Relaxed structures from a DFT study of these cases:
- the reaction Hf(OiPr)3* + F* + iPrOH(g) → Hf(OiPr)4* + HF(g) at a top Hf atom (originally bonded to 6 F) on HfF4(100)
- the reaction Hf(OiPr)4* → Hf vacancy + Hf(OiPr)4(g) at a top Hf atom (originally bonded to 6 F) on HfF4(100)
- the reaction Hf* + 4 F* → Hf vacancy + HfF4(g) at a top Hf atom (originally bonded to 6 F) on HfF4(100)
- the reaction Hf* + 4 F* + 4 iPrOH(g) → Hf vacancy + Hf(OiPr)4(g) + 4 HF(g) at a top Hf atom (originally bonded to 6 F) on HfF4(100)
- the etch reaction HfF4(s) + 4 iPrOH(g) → Hf(OiPr)4(g) + 4 HF(g) of bulk HfF4 (C2/c)
- a top Hf atom (originally bonded to 6 F) carrying 3 OiPr (the surface has 3 F fewer) on HfF4(100)
- a top Hf atom (originally bonded to 6 F) carrying 4 OiPr (the surface has 4 F fewer) on HfF4(100)

They can include metastable forms and reference structures, such as a clean host or a free molecule. Learned potentials proposed many of the starting structures, and made any amorphous part.

A slab (C12F124H28Hf32O4), relaxed in r2SCAN+rVV10 with the first 54 atoms held:
200
Lattice="12.5099 0 0 -3.1301 12.1119 0 0 0 32.5" pbc="T T F"
F 6.862 3.337 6
F -0.847 4.198 6.009
F -0.958 9.393 6
F 3.844 10.254 6.009
F 12.185 1.041 6.611
F 3.534 3.062 6.595
F 4.365 7.097 6.611
F 8.224 9.118 6.595
F 9.27 5.714 6.898
F 1.45 11.769 6.898
F 7.005 0.626 7.086
F -0.815 6.682 7.086
F 9.272 3.13 7.294
F 1.452 9.186 7.294
Hf 7.364 2.529 7.61
Hf 10.753 4.718 7.566
Hf -0.456 8.585 7.61
Hf 2.933 10.774 7.566
F 1.586 2.205 8.095
F 6.276 8.261 8.095
F 4.196 5.037 8.199
F 8.885 11.093 8.199
F 5.468 2.561 8.308
F 10.158 8.617 8.308
F 11.482 2.902 8.389
F 3.661 8.958 8.389
Hf -0.117 1.059 8.47
Hf 3.429 3.119 8.461
Hf 4.573 7.115 8.47
Hf 8.118 9.175 8.461
F 7.421 4.031 8.985
F -0.319 5.206 9.028
F -0.399 10.087 8.985
F 4.371 11.262 9.028
F 1.973 4.347 9.243
F 6.662 10.404 9.243
F 10.512 0.708 9.254
F 3.602 1.217 9.28
F 8.157 1.512 9.276
F 6.129 6.044 9.302
F 2.691 6.764 9.254
F 8.292 7.274 9.28
F 0.337 7.568 9.277
F -1.691 12.1 9.302
F 9.638 5.04 9.384
F 1.818 11.096 9.384
F 0.243 1.979 10.409
F 4.248 3.604 10.396
Hf 7.881 5.522 10.368
Hf 1.084 5.927 10.354
F 4.932 8.034 10.41
F 8.938 9.661 10.396
Hf 0.06 11.578 10.368
Hf 5.774 11.983 10.354
F 7.162 0.296 11.43
F 8.624 3.887 11.43
F 6.269 4.61 11.392
F 2.776 5.41 11.437
F -0.653 6.36 11.433
F -1.531 10.66 11.397
F 7.475 11.462 11.41
F 4.683 0.37 11.497
F 2.301 0.939 11.507
F 9.432 1.505 11.526
F 0.612 4.204 11.464
F 9.339 6.465 11.513
F 6.971 6.987 11.499
F 1.62 7.585 11.501
F 0.839 9.979 11.502
F 5.311 10.259 11.456
F 0.017 0.391 12.335
Hf 0.915 2.27 12.336
Hf 4.388 4.425 12.315
Hf 5.613 8.328 12.335
Hf 9.085 10.487 12.302
F 2.774 3.103 12.379
F 4.687 6.452 12.384
F 7.489 9.143 12.367
F 5.161 2.553 12.718
F 11.43 2.552 12.722
F 3.609 8.639 12.71
F 9.891 8.634 12.71
F 10.35 4.745 12.933
Hf 5.957 0.698 13.12
F 7.546 2.06 13.129
Hf 9.423 2.888 13.104
Hf 10.636 6.766 13.128
F -0.237 8.055 13.137
Hf 1.617 8.902 13.146
F 2.503 10.797 13.142
F 3.996 0.518 13.939
F 5.724 4.729 13.866
F 1.944 6.926 13.939
F 5.606 9.666 13.941
F -2.105 10.835 13.895
F 1.651 1.245 14.013
F 0.879 3.623 13.966
F 8.112 4.211 13.981
F 6.395 7.287 13.985
F 7.873 10.988 13.962
F 4.484 11.827 13.96
F 9.733 1.024 14.067
F 3.209 4.847 14.063
F -0.342 5.734 14.081
F 8.807 6.571 14.071
F 0.251 10.175 14.067
F 10.235 3.321 14.986
F 6.049 1.408 15.063
Hf 1.437 5.257 15.076
Hf 7.092 5.679 15.115
F -1.768 7.703 15.073
F 2.376 9.136 15.069
Hf 6.148 11.323 15.075
Hf -0.65 11.747 15.093
F 0.507 7.058 15.917
F 0.659 0.125 16.031
F 7.053 9.719 16.04
F 1.221 11.304 16.048
F 2.301 3.6 16.118
F 6.73 3.807 16.09
F 5.464 6.017 16.07
F 8.34 0.714 16.172
F -1.225 10.054 16.205
F 4.546 10.379 16.202
F -0.084 4.501 16.321
F 8.802 5.171 16.268
F 7.505 12.091 16.446
F 2.879 1.076 16.503
F 7.588 7.264 16.483
F 2.32 5.883 16.813
Hf 6.925 1.968 16.948
Hf 10.44 4.127 16.931
Hf -0.873 8.088 16.918
Hf 2.646 10.112 17.004
F 11.372 2.306 17.068
F 4.884 2.502 17.151
F 8.796 2.856 17.202
F 10.835 6.182 17.157
F 0.772 9.257 17.162
F 6.254 0.072 17.341
F 9.74 8.512 17.55
F 3.056 8.219 17.574
Hf 12.149 0.505 17.834
Hf 7.609 8.767 17.824
Hf 2.995 2.684 17.866
H 5.871 5.341 18.021
F 1.048 2.171 18.133
F 8.315 10.598 18.274
F 5.815 9.091 18.364
O 0.204 7.367 18.609
F -1.95 11.785 18.611
O 3.433 4.484 18.748
F 6.893 2.194 18.828
F 10.4 4.171 18.813
Hf 2.103 6.353 18.865
F 2.429 10.361 18.878
C 5.647 5.459 19.077
H 5.217 6.453 19.221
H -1.394 9.553 19.152
H 5.141 3.411 19.276
F 11.129 0.91 19.38
F 3.423 1.634 19.383
F 7.908 7.714 19.382
C 4.703 4.376 19.532
H 6.574 5.405 19.65
H 10.126 7.194 19.643
H 0.284 9.877 19.623
O 1.048 5.103 19.862
C -0.326 7.808 19.922
C -0.603 9.297 19.868
H 4.053 9.033 20.141
H -0.364 2.883 20.168
H -1.306 5.923 20.228
O 2.99 7.298 20.234
C -1.534 6.983 20.292
H 0.474 7.622 20.645
H -0.984 9.635 20.833
C 3.658 8.371 20.915
H 1.881 3.63 20.995
C 1.013 4.299 21.044
C 4.43 4.361 21.017
C -0.237 3.446 21.087
H 1.856 9.536 21.144
H 11.379 4.051 21.237
H 5.538 7.306 21.16
H 3.88 3.467 21.304
H 3.887 5.25 21.331
H -1.84 7.225 21.312
H 5.388 4.345 21.54
C 4.801 7.838 21.759
C 2.647 9.118 21.762
H -0.161 2.736 21.912
H 2 5.834 22.222
H 5.305 8.678 22.239
C 1.129 5.181 22.276
H 3.139 9.945 22.277
H 0.235 5.801 22.375
H 4.43 7.172 22.542
H 2.214 8.453 22.514
H 1.213 4.562 23.172

A slab (C12F124H28Hf32O4), relaxed in r2SCAN+rVV10 with the first 54 atoms held:
200
Lattice="12.5099 0 0 -3.1301 12.1119 0 0 0 32.5" pbc="T T F"
F 6.862 3.337 6
F -0.847 4.198 6.009
F -0.958 9.393 6
F 3.844 10.254 6.009
F 12.185 1.041 6.611
F 3.534 3.062 6.595
F 4.365 7.097 6.611
F 8.224 9.118 6.595
F 9.27 5.714 6.898
F 1.45 11.769 6.898
F 7.005 0.626 7.086
F -0.815 6.682 7.086
F 9.272 3.13 7.294
F 1.452 9.186 7.294
Hf 7.364 2.529 7.61
Hf 10.753 4.718 7.566
Hf -0.456 8.585 7.61
Hf 2.933 10.774 7.566
F 1.586 2.205 8.095
F 6.276 8.261 8.095
F 4.196 5.037 8.199
F 8.885 11.093 8.199
F 5.468 2.561 8.308
F 10.158 8.617 8.308
F 11.482 2.902 8.389
F 3.661 8.958 8.389
Hf -0.117 1.059 8.47
Hf 3.429 3.119 8.461
Hf 4.573 7.115 8.47
Hf 8.118 9.175 8.461
F 7.421 4.031 8.985
F -0.319 5.206 9.028
F -0.399 10.087 8.985
F 4.371 11.262 9.028
F 1.973 4.347 9.243
F 6.662 10.404 9.243
F 10.512 0.708 9.254
F 3.602 1.217 9.28
F 8.157 1.512 9.276
F 6.129 6.044 9.302
F 2.691 6.764 9.254
F 8.292 7.274 9.28
F 0.337 7.568 9.277
F -1.691 12.1 9.302
F 9.638 5.04 9.384
F 1.818 11.096 9.384
F 0.243 1.979 10.409
F 4.248 3.604 10.396
Hf 7.881 5.522 10.368
Hf 1.084 5.927 10.354
F 4.932 8.034 10.41
F 8.938 9.661 10.396
Hf 0.06 11.578 10.368
Hf 5.774 11.983 10.354
F 7.108 0.304 11.331
F 8.66 3.913 11.429
F 0.597 4.199 11.385
F 6.282 4.606 11.443
F 2.773 5.407 11.437
F -1.529 10.666 11.427
F 7.463 11.437 11.413
F 4.656 0.394 11.515
F 2.297 0.94 11.484
F 9.437 1.488 11.517
F -0.636 6.372 11.466
F 9.362 6.443 11.497
F 6.968 6.975 11.548
F 1.623 7.573 11.519
F 0.879 9.981 11.464
F 5.293 10.256 11.476
F -0.003 0.377 12.342
Hf 0.911 2.255 12.31
F 2.761 3.104 12.348
Hf 4.373 4.436 12.314
Hf 9.064 10.472 12.345
F 4.684 6.457 12.366
Hf 5.598 8.352 12.353
F 7.478 9.123 12.403
F 11.406 2.559 12.649
F 9.9 8.613 12.695
F 5.138 2.598 12.757
F 3.611 8.626 12.764
F 7.528 2.138 12.946
F 10.338 4.759 13.012
Hf 5.971 0.728 13.064
Hf 9.438 2.885 13.086
Hf 10.678 6.774 13.139
Hf 1.613 8.915 13.142
F -0.235 8.089 13.181
F 2.555 10.816 13.161
F 4.61 11.962 13.708
F 0.777 3.695 13.785
F 8.723 6.579 13.923
F 0.22 10.299 13.892
F -2.18 10.778 13.946
F 4.099 0.564 14.041
F 1.668 1.192 13.96
F 8.083 4.157 14.026
F 5.695 4.833 13.977
F 1.914 6.873 13.985
F 5.604 9.685 14.011
F 7.761 11.024 13.963
F 9.746 1.108 14.077
F 3.231 4.806 14.053
F -0.334 5.775 14.141
F 6.249 7.289 14.082
F 6.198 1.593 14.967
F 10.168 3.309 15.025
Hf 7.229 5.729 14.991
Hf 1.437 5.146 15.089
F -1.747 7.53 15.11
F 2.153 9.105 15.057
Hf 6.044 11.446 15.076
Hf -0.649 11.72 15.092
F 8.234 8.777 15.363
F 2.06 3.16 15.654
F 4.123 10.853 15.799
F 0.669 0.017 16.018
F 1.114 11.193 16.098
F 8.308 0.918 16.184
F 6.661 4.195 16.213
F -0.116 4.318 16.249
F 8.94 5.356 16.161
F 0.698 6.787 16.236
F -1.091 9.902 16.211
F 7.517 12.096 16.346
F 2.868 1.01 16.486
F 4.73 2.809 16.627
F 6.922 6.927 16.591
F 6.257 9.986 16.594
F 2.59 5.065 16.777
Hf 6.758 2.167 16.878
Hf 10.433 4.103 16.972
Hf -0.79 7.997 17.004
Hf 2.651 10.143 17.018
F 11.251 2.245 17.119
F 3.756 8.59 17.077
F 8.602 3.054 17.294
F -1.497 6.054 17.279
Hf 7.768 8.805 17.26
F 6.094 0.371 17.385
F 0.988 8.979 17.374
Hf 2.895 2.908 17.512
F 9.676 8.216 17.489
Hf 12.195 0.491 17.814
F 1.053 2.195 18.021
F 8.506 10.531 17.961
H 3.188 6.66 18.347
F -1.899 11.834 18.622
F 6.275 2.773 18.667
H 0.993 5.341 18.651
F 3.823 1.59 18.762
F 10.476 4.07 18.854
F -0.723 7.943 18.884
F 7.036 8.142 18.886
F 2.75 10.379 18.885
O 3.311 3.975 19.119
F 11.141 0.723 19.364
H 4.56 6.295 19.407
C 3.476 6.403 19.364
H 4.489 11.929 19.507
C 1.282 5.176 19.693
C 2.79 5.144 19.838
H 8.335 1.414 19.875
H 6.678 5.533 19.87
H 0.832 4.247 20.047
H 3.195 7.235 20.015
C 8.064 0.439 20.287
H 0.867 5.999 20.275
Hf 4.716 2.627 20.465
H 8.136 3.629 20.511
H 5.856 12.077 20.627
H 3.043 4.961 20.885
C 6.659 5.16 20.906
H 1.515 0.524 20.996
O 5.906 1.236 20.989
O 5.592 4.241 21.022
H 8.817 5.155 21.084
H 0.665 2.065 21.216
C 7.979 4.463 21.196
H 3.118 10.723 21.304
C 7.078 0.589 21.437
H 5.456 6.803 21.624
C 1.174 1.251 21.737
O 3.237 2.456 21.661
H 7.199 7.084 21.721
C 6.416 6.333 21.839
C 3.585 11.362 22.055
H 7.533 1.23 22.206
H 7.979 4.078 22.218
H 0.448 0.764 22.391
H 4.478 10.862 22.436
C 2.357 1.777 22.532
H 0.332 12.042 22.533
H 6.41 5.988 22.875
H 2.887 11.502 22.881
C 3.1 0.667 23.254
H 2 2.51 23.268
H 3.958 1.07 23.794
H 2.444 0.163 23.967

A slab (C12F124H28Hf32O4), relaxed in r2SCAN+rVV10 with the first 54 atoms held:
200
Lattice="12.5099 0 0 -3.1301 12.1119 0 0 0 32.5" pbc="T T F"
F 6.862 3.337 6
F -0.847 4.198 6.009
F -0.958 9.393 6
F 3.844 10.254 6.009
F 12.185 1.041 6.611
F 3.534 3.062 6.595
F 4.365 7.097 6.611
F 8.224 9.118 6.595
F 9.27 5.714 6.898
F 1.45 11.769 6.898
F 7.005 0.626 7.086
F -0.815 6.682 7.086
F 9.272 3.13 7.294
F 1.452 9.186 7.294
Hf 7.364 2.529 7.61
Hf 10.753 4.718 7.566
Hf -0.456 8.585 7.61
Hf 2.933 10.774 7.566
F 1.586 2.205 8.095
F 6.276 8.261 8.095
F 4.196 5.037 8.199
F 8.885 11.093 8.199
F 5.468 2.561 8.308
F 10.158 8.617 8.308
F 11.482 2.902 8.389
F 3.661 8.958 8.389
Hf -0.117 1.059 8.47
Hf 3.429 3.119 8.461
Hf 4.573 7.115 8.47
Hf 8.118 9.175 8.461
F 7.421 4.031 8.985
F -0.319 5.206 9.028
F -0.399 10.087 8.985
F 4.371 11.262 9.028
F 1.973 4.347 9.243
F 6.662 10.404 9.243
F 10.512 0.708 9.254
F 3.602 1.217 9.28
F 8.157 1.512 9.276
F 6.129 6.044 9.302
F 2.691 6.764 9.254
F 8.292 7.274 9.28
F 0.337 7.568 9.277
F -1.691 12.1 9.302
F 9.638 5.04 9.384
F 1.818 11.096 9.384
F 0.243 1.979 10.409
F 4.248 3.604 10.396
Hf 7.881 5.522 10.368
Hf 1.084 5.927 10.354
F 4.932 8.034 10.41
F 8.938 9.661 10.396
Hf 0.06 11.578 10.368
Hf 5.774 11.983 10.354
F 7.159 0.295 11.425
F 8.623 3.885 11.428
F 6.269 4.611 11.395
F 2.775 5.409 11.438
F -0.652 6.361 11.436
F -1.528 10.659 11.398
F 7.478 11.461 11.404
F 4.682 0.367 11.5
F 2.303 0.94 11.506
F 9.432 1.501 11.53
F 0.611 4.204 11.463
F 9.339 6.466 11.512
F 6.971 6.988 11.499
F 1.62 7.586 11.501
F 0.844 9.979 11.501
F 5.312 10.258 11.456
F 0.02 0.391 12.33
Hf 0.915 2.27 12.335
Hf 4.386 4.425 12.316
Hf 5.613 8.327 12.336
Hf 9.085 10.488 12.301
F 2.773 3.104 12.38
F 4.686 6.451 12.384
F 7.49 9.143 12.372
F 11.429 2.549 12.722
F 5.159 2.553 12.719
F 3.608 8.637 12.718
F 9.892 8.635 12.71
F 10.353 4.745 12.923
Hf 5.959 0.698 13.118
F 7.542 2.064 13.12
Hf 9.423 2.889 13.102
Hf 10.634 6.766 13.128
F -0.237 8.054 13.141
Hf 1.615 8.902 13.149
F 2.505 10.796 13.154
F 3.998 0.525 13.944
F 5.721 4.729 13.871
F 1.939 6.918 13.935
F 5.604 9.664 13.94
F -2.112 10.839 13.898
F 7.862 11.009 13.945
F 4.493 11.831 13.945
F 1.65 1.247 14.015
F 0.874 3.627 13.963
F 8.112 4.207 13.983
F 6.392 7.282 13.987
F 9.722 1.041 14.084
F 3.209 4.846 14.065
F -0.353 5.737 14.099
F 8.808 6.565 14.069
F 0.245 10.186 14.051
F 10.248 3.335 14.979
F 6.054 1.401 15.063
Hf 1.435 5.256 15.078
Hf 7.092 5.673 15.115
F -1.772 7.709 15.073
F 2.347 9.122 15.083
Hf 6.144 11.325 15.071
Hf -0.647 11.75 15.093
F 0.519 7.077 15.923
F 0.664 0.125 16.035
F 7.076 9.728 16.009
F 1.223 11.289 16.046
F 2.301 3.586 16.107
F 6.726 3.8 16.09
F 5.477 6.015 16.091
F 8.327 0.685 16.19
F -1.22 10.051 16.193
F 4.523 10.37 16.185
F -0.081 4.502 16.33
F 8.794 5.164 16.271
F 7.508 12.102 16.434
F 2.887 1.07 16.512
F 7.613 7.269 16.462
F 2.308 5.857 16.822
Hf 10.438 4.128 16.925
Hf -0.874 8.092 16.916
Hf 6.921 1.961 16.95
Hf 2.642 10.099 17.023
F 11.376 2.314 17.078
F 10.83 6.183 17.14
F 4.883 2.509 17.154
F 8.799 2.839 17.174
F 0.752 9.283 17.226
F 6.233 0.069 17.355
F 3.012 8.185 17.576
F 9.749 8.52 17.567
Hf 12.144 0.503 17.831
Hf 7.606 8.77 17.799
Hf 2.994 2.695 17.866
F 1.054 2.161 18.136
H 5.8 5.514 18.084
F 5.787 9.07 18.244
F 8.296 10.601 18.261
O 0.175 7.355 18.615
F -1.966 11.773 18.62
F 6.899 2.203 18.828
F 10.348 4.181 18.805
O 3.428 4.495 18.763
Hf 2.078 6.36 18.878
F 2.502 10.329 18.907
C 5.605 5.535 19.153
H -1.36 9.576 19.221
H 5.167 3.459 19.259
F 11.107 0.896 19.368
F 3.433 1.647 19.38
H 5.16 6.501 19.401
F 7.868 7.753 19.387
C 4.696 4.4 19.547
H 10.079 7.204 19.62
H 6.55 5.453 19.693
H 0.325 9.818 19.719
O 1.012 5.074 19.819
C -0.361 7.767 19.934
C -0.588 9.265 19.934
H -0.429 2.873 20.071
H -1.385 5.898 20.188
C -1.591 6.961 20.27
O 2.907 7.272 20.303
H 4.377 9.528 20.34
H 0.425 7.53 20.654
H 5.442 8.153 20.669
H 1.841 3.565 20.91
H -0.96 9.577 20.912
C -0.28 3.396 21.008
C 0.976 4.238 20.978
C 4.42 4.333 21.029
C 4.645 8.772 21.077
H 11.345 4.004 21.197
H 3.851 3.441 21.289
H 10.609 7.188 21.293
H 3.89 5.22 21.371
C 3.428 7.95 21.446
H 2.019 9.571 21.354
H 5.376 4.281 21.553
H -0.199 2.651 21.802
H 5.027 9.272 21.97
C 2.343 8.811 22.067
C 1.096 5.082 22.236
H 1.986 5.71 22.221
H 3.722 7.171 22.163
H 0.217 5.724 22.336
H 1.485 8.214 22.379
H 2.739 9.316 22.95
H 1.144 4.436 23.114

A slab (C12F124H28Hf32O4), relaxed in r2SCAN+rVV10 with the first 54 atoms held:
200
Lattice="12.5099 0 0 -3.1301 12.1119 0 0 0 32.5" pbc="T T F"
F 6.862 3.337 6
F -0.847 4.198 6.009
F -0.958 9.393 6
F 3.844 10.254 6.009
F 12.185 1.041 6.611
F 3.534 3.062 6.595
F 4.365 7.097 6.611
F 8.224 9.118 6.595
F 9.27 5.714 6.898
F 1.45 11.769 6.898
F 7.005 0.626 7.086
F -0.815 6.682 7.086
F 9.272 3.13 7.294
F 1.452 9.186 7.294
Hf 7.364 2.529 7.61
Hf 10.753 4.718 7.566
Hf -0.456 8.585 7.61
Hf 2.933 10.774 7.566
F 1.586 2.205 8.095
F 6.276 8.261 8.095
F 4.196 5.037 8.199
F 8.885 11.093 8.199
F 5.468 2.561 8.308
F 10.158 8.617 8.308
F 11.482 2.902 8.389
F 3.661 8.958 8.389
Hf -0.117 1.059 8.47
Hf 3.429 3.119 8.461
Hf 4.573 7.115 8.47
Hf 8.118 9.175 8.461
F 7.421 4.031 8.985
F -0.319 5.206 9.028
F -0.399 10.087 8.985
F 4.371 11.262 9.028
F 1.973 4.347 9.243
F 6.662 10.404 9.243
F 10.512 0.708 9.254
F 3.602 1.217 9.28
F 8.157 1.512 9.276
F 6.129 6.044 9.302
F 2.691 6.764 9.254
F 8.292 7.274 9.28
F 0.337 7.568 9.277
F -1.691 12.1 9.302
F 9.638 5.04 9.384
F 1.818 11.096 9.384
F 0.243 1.979 10.409
F 4.248 3.604 10.396
Hf 7.881 5.522 10.368
Hf 1.084 5.927 10.354
F 4.932 8.034 10.41
F 8.938 9.661 10.396
Hf 0.06 11.578 10.368
Hf 5.774 11.983 10.354
F 7.108 0.295 11.324
F 8.663 3.915 11.442
F 6.291 4.602 11.442
F 2.784 5.421 11.416
F -0.651 6.387 11.431
F -1.542 10.653 11.425
F 7.472 11.443 11.405
F 4.652 0.406 11.515
F 2.277 0.906 11.503
F 9.462 1.49 11.52
F 0.603 4.22 11.471
F 9.362 6.441 11.492
F 6.97 6.973 11.544
F 1.61 7.602 11.473
F 0.869 9.991 11.46
F 5.306 10.257 11.48
Hf 0.92 2.267 12.341
F 2.769 3.08 12.262
Hf 4.374 4.429 12.299
Hf 9.058 10.469 12.329
F -0.011 0.385 12.381
F 4.689 6.45 12.371
Hf 5.598 8.337 12.352
F 7.469 9.125 12.394
F 11.431 2.593 12.701
F 3.612 8.641 12.729
F 9.871 8.602 12.71
F 5.131 2.593 12.773
F 7.528 2.125 12.914
F 10.307 4.757 13.04
Hf 5.971 0.724 13.06
Hf 9.44 2.874 13.093
Hf 10.68 6.763 13.127
Hf 1.614 8.914 13.125
F 2.558 10.815 13.144
F -0.257 8.111 13.174
F 4.615 11.948 13.696
F 8.691 6.529 13.909
F 1.922 6.94 13.855
F 0.22 10.301 13.88
F -2.193 10.755 13.94
F 1.713 1.166 13.964
F 0.958 3.549 13.981
F 3.214 4.754 13.97
F 5.699 4.811 13.98
F -0.252 5.743 13.984
F 5.595 9.654 14.017
F 7.748 11.005 13.964
F 4.131 0.54 14.071
F 9.733 1.096 14.091
F 8.075 4.085 14.088
F 6.255 7.265 14.088
F 6.241 1.597 14.966
F 10.202 3.29 15.028
Hf 7.219 5.693 15.003
Hf 1.51 5.298 15.092
F -1.796 7.445 15.103
F 2.148 9.126 15.061
Hf 6.028 11.407 15.062
Hf -0.678 11.68 15.058
F 8.188 8.753 15.394
F 4.09 10.821 15.769
F 0.647 0.009 16.003
F 0.531 6.872 16.117
F 8.33 0.86 16.207
F 6.633 4.141 16.247
F -0.108 4.415 16.22
F 8.94 5.325 16.172
F 2.877 6.079 16.177
F -1.166 9.877 16.177
F 1.019 11.207 16.157
F 2.283 3.696 16.309
F 2.794 1.067 16.397
F 7.508 12.062 16.35
F 6.892 6.879 16.614
F 6.211 9.973 16.604
F 4.776 2.609 16.798
Hf 6.823 2.125 16.877
Hf 10.489 4.098 16.948
Hf -0.868 8.012 17.023
Hf 2.605 10.153 17.03
F 11.371 2.232 17.067
F 8.659 3.019 17.264
F 3.773 8.672 17.254
Hf 7.687 8.765 17.282
F 0.939 8.967 17.344
F 6.126 0.31 17.358
F -1.539 6.06 17.358
F 9.604 8.209 17.517
Hf 12.152 0.425 17.806
Hf 2.997 2.55 17.816
H 4.197 6.195 18.006
F 8.408 10.497 18.015
F 1.075 2.07 18.213
H 1.761 5.623 18.348
F -1.918 11.709 18.539
F 6.433 2.592 18.745
F 10.54 3.981 18.831
F -0.76 7.987 18.904
F 6.969 8.105 18.918
F 2.527 10.442 18.898
F 3.952 1.268 19.006
C 4.371 6.103 19.078
O 3.604 3.812 19.171
H 5.387 5.758 19.264
H 4.589 11.925 19.314
F 11.133 0.731 19.368
C 1.927 5.537 19.426
H 4.267 7.098 19.514
C 3.368 5.162 19.701
H 1.236 4.805 19.85
H 1.701 6.509 19.866
H 7.375 5.067 20.034
C 4.991 11.994 20.327
H 8.729 0.785 20.412
H 5.642 11.133 20.495
Hf 5.042 2.457 20.581
H 1.683 0.719 20.804
H 3.537 5.077 20.777
H 8.462 3.054 20.977
O 6.116 0.976 21.055
O 5.991 4.033 21.127
C 7.186 4.792 21.085
H 0.991 2.319 21.16
H 3.271 11.088 21.23
C 3.854 12.01 21.336
H 9.285 4.521 21.514
H 6.168 6.65 21.5
C 1.379 1.4 21.604
C 8.353 3.957 21.58
O 3.55 2.39 21.775
C 6.998 6.062 21.894
H 7.899 6.677 21.858
H 0.568 0.927 22.16
H 0.361 11.877 22.315
C 2.562 1.698 22.511
H 8.188 3.664 22.619
C 7.491 0.023 22.762
H 8.069 0.942 22.875
H 6.784 5.808 22.934
H 5.001 11.288 23.016
C 3.157 0.436 23.11
H 2.236 2.364 23.321
H 6.655 0.049 23.462
H 4.015 0.68 23.738
H -0.712 12.023 23.719
